DFT results

Within rVV10, a free-standing 2D crystal of trigonal CNb₂STe in P3m1 (1 layer) is found to have a cleavage energy Ecl of 0.61 J/m^2.